Computed values

TaNbC (tantalum niobium carbide) (P3m1) / PET-OMAD-S (machine-learned potential) / formation enthalpy: -0.60 eV atom⁻¹
intermetallic Hf5ZrRu6 (Cmmm), (010)-oriented surface, slab thickness = 6.8 Å / optB88-vdW (remark: doubtful) / electronic density of states near the Fermi level (within about 0.2 eV): 0.721 states/eV per atom
HfNbSn2S8 (hafnium niobium tin sulfide) (P3m1), antimony dopant on a tin site (Sb_Sn) (site 2 of 2), substituted fraction x = 1/6 / HSE06+D3(BJ) / energy of substitution: 1.42 eV
MoW2ZrS6Te2 (Imm2) / rev-vdW-DF2 (remark: doubtful: it includes the strain energy of another functional's geometry) / formation enthalpy: -0.87 eV atom⁻¹
VPd, (001) film, about 12 Å thick, with Ni for the outermost Pd / vdW-DF-cx / theoretical electronic band gap: 0.00 eV
Ta5WAl2C4 (tantalum tungsten aluminum carbide) (P-3m1), neutral tungsten vacancy (V_W), 48-atom supercell, referenced to the pure elements / BEEF-vdW (remark: doubtful: it includes the strain energy of another functional's geometry) / ΔEf: 0.82 eV
intermetallic Ir2Rh (P4/mmm), neutral iridium vacancy (V_Ir) (next to 12 Ir), 54-site supercell, μ_Ir at the Ir-rich limit / GGA-PBEsol / ΔEf: 2.07 eV
In3AlP2Sb2 (Fmm2), neutral In-on-Al antisite, 32-atom cell, from the pure elements / r²SCAN+rVV10 / ΔEf: 0.45 eV
intermetallic MgTi2Pd4Zn (R-3m), neutral zinc vacancy (V_Zn), 32-atom supercell, referenced to the pure elements / HSE (remark: doubtful: it includes the strain energy of another functional's geometry) / ΔEf: 2.12 eV
Ta4GaC3 (tantalum gallium carbide) (P63/mmc), silicon dopant on a gallium site (Si_Ga), 16.7% Si doping / GGA-PBEsol / electronic density of states near the Fermi level (within about 0.4 eV): 0.316 states/eV per atom
MnCoSb (manganese cobalt antimonide) (Fm-3m), germanium dopant on an antimony site (Ge_Sb) (site 1 of 2), substituted fraction x = 1/8 / PBEsol+DMFT / maximum dynamically screened moment of a d shell in the paramagnetic state: 3.634 Bohr magnetons / maximum equal-time d-shell moment: 3.761 Bohr magnetons
Ga8NAs7 (R3) / DFT-LDA / theoretical energy separation between the highest filled and lowest empty states: 0.000 eV
HfTa3C2 (P63/mmc), neutral Ta vacancy (6-fold site), 48-atom cell, from the pure elements / optPBE-vdW (remark: doubtful: it includes the strain energy of another functional's geometry) / ΔEf: 4.54 eV
Cs2PbBr4 (cesium lead bromide) (C2/m), (100)-oriented surface, slab thickness = 6.2 Å / HSE / valence band maximum below the vacuum level: 5.63 eV
intermetallic PdZn8 (I4/mmm), silver dopant on a zinc site (Ag_Zn) (next to 2 Pd and 10 Zn), substituted fraction x = 1/24 / HSE (remark: doubtful: it includes the strain energy of another functional's geometry) / energy of substitution: -0.22 eV
CuZn2GaSe4 (R3m), neutral Cu vacancy, 32-atom cell / HSE / electronic density of states near the Fermi level (within about 0.4 eV): 0.134 states/eV per atom
MnTe2 (P-3m1), Ga substituting for Mn, 1 in 9 / r²SCAN+rVV10 / electronic density of states near the Fermi level (within about 0.4 eV): 0.418 states/eV per atom / spin polarization P close to the Fermi level: 47.53 % / total magnetic moment per cell: 24.58 Bohr magnetons / highest spin magnetic moment among all atomic sites: 3.753 Bohr magnetons
LaPd4In2 (I4/mmm), (101) surface, 4.4 Å film / optB88-vdW / electronic density of states near the Fermi level (within about 0.2 eV): 0.610 states/eV per atom
Rb2NaInF6 (Fm-3m) / HSE / theoretical width of the largest electronic gap close to EF: 7.781 eV / theoretical energy separation between the highest filled and lowest empty states: 7.781 eV
CdHg4S2Se3 (Imm2), (100) surface, 8.5 Å film / BEEF-vdW / CBM depth below vacuum: 4.99 eV
Bi2Sb4Se3Te6 (Cm), isolated sheet, 2 layers thick / r²SCAN+D3(BJ) / mean nearest-neighbor separation: 2.990 Å / vertical distance between the top and bottom atoms: 17.36 Å / mean interlayer d-spacing: 10.21 Å
intermetallic Ag2AuSn (Cmcm) / GGA-PBEsol / electronic density of states near the Fermi level (within about 0.4 eV): 0.315 states/eV per atom / ω_max(Γ) of the simulation cell: 156.6 cm⁻¹
D019 WIr3 (P63/mmc) / vdW-DF-cx / electronic density of states near the Fermi level (within about 0.4 eV): 0.563 states/eV per atom
Cd4ZnS4Te (Cm), neutral cadmium vacancy (V_Cd) (site 2 of 4), supercell size: 30 atoms / HSE / theoretical width of the largest electronic gap close to EF: 0.731 eV / theoretical energy separation between the highest filled and lowest empty states: 0.000 eV